Simulation summary

r2SCAN shifted to the HSE06 gap gives BaTm₂O₄ (No. 62) a zero-frequency electronic refractive index of 1.94, an optical dielectric constant of 3.77, a real refractive index (589 nm) of 1.97, an optical anisotropy Δn in the long-wavelength limit of 0.021, a birefringence at 589 nm of 0.023 and a V-number of 45.
r2SCAN meta-GGA gives Y₃RhB₇ (No. 63) a nearest-neighbour B–B distance of 1.75 Å, a shortest Rh–B bond length of 2.32 Å and a shortest Y–B bond length of 2.63 Å.
r2SCAN meta-GGA predicts that LaY₂Au₂Zn₂Si₄ (No. 71) has a G of 61.4 GPa, a Young's modulus E of 153 GPa, a Poisson's ratio σ of 0.25, a volumetric mass density of 7.29 g/cm³, a bulk modulus under hydrostatic loading of 99.5 GPa and an A^U of 0.10.
r2SCAN+rVV10 gives Cs₈AmO₆ (No. 148) an atomic volume of 27.1 Å³/atom.